DFT results

CaZrSi2O7 (C2) / HSE06 / formation energy: -3.3 eV per atom
K2NiF4-type Ca2SiO4 (I4/mmm) / rMS-RPBEl / calculated band gap: 4.8 eV
alpha-Ga₂O₃, +2.4% biaxial strain in the (10-10) plane / r2SCAN / hole mass (harmonic mean over directions): 1.239 m_e / energy relative to the unstrained cell: 13.02 meV/atom / mean in-plane stress, positive in tension: 8.936 GPa
barium strontium magnesium oxide (BaSr₂Mg₃O₆) (C2), +3% shear strain between [100] and [010] / r2SCAN+D3(BJ)-ATM+SOC / hole mass (harmonic mean over directions): 2.917 m_e
TaSi₄C₅ (P3m1) / r2SCAN / density: 5.279 g/cm³ / mean distance to the nearest neighbour: 1.913 Å / lattice constant a: 3.129 Å / lattice constant c: 13.11 Å / mean distance from the Ta site to its 4 nearest neighbours: 2.065 Å
LuI₃O₉ (P2₁/c) / r2SCAN / bulk modulus: 27 GPa
iridium palladium germanide (IrPd₂Ge₄) (P1̄) / PET-MAD-S 1.6 (machine-learned potential) / shear modulus (Hill average): 51.61 GPa / Young's modulus (Hill average): 135.2 GPa / Poisson's ratio (Hill average): 0.309 / longitudinal speed of sound in a polycrystal: 4.383 km/s / transverse speed of sound in a polycrystal: 2.303 km/s / elastic Debye temperature: 298.5 K
Y₄HfRh₅ intermetallic (P4/mmm), +1% uniaxial strain along [001] / HLE17 / density of states within about 0.2 eV of the Fermi level: 0.503 states/eV per atom
SnZrSSe3 (P21/m) / r2SCAN+D3(BJ) / volume: 25 Å³ per atom
magnesium zirconium carbide (MgZr₃C) (Pm3̄m) / MS1 / density of states within about 0.2 eV of the Fermi level: 0.495 states/eV per atom
NiTa2O6 (Cmmm) / PBE0 (remark: not the ground state) / magnetic moment: 0.2 μB per atom
Cd₅Zn₂Se₂Te₅ (R3m) / HSE06 / calculated band gap: 1.1 eV
MgHg₂S₂Se (I4mm) / LDA / density of states within about 0.2 eV of the Fermi level: 0.235 states/eV per atom
RbKNaSb (P-6m2) / SevenNet-l3i5 (machine-learned potential) / elastic constant C44: 6.89 GPa / Poisson's ratio (Hill average): 0.276 / longitudinal speed of sound in a polycrystal: 2.888 km/s / transverse speed of sound in a polycrystal: 1.606 km/s / elastic Debye temperature: 155.5 K
SnGeS₂Se₂ (Cm), -1% biaxial strain in the (100) plane / r2SCAN+D3(BJ) / hole mass (harmonic mean over directions): 0.600 m_e / energy relative to the unstrained cell: 2.516 meV/atom / mean in-plane stress, positive in tension: -1.716 GPa
Au5NiSb (P4/mmm) / r2SCAN / bulk modulus: 118 GPa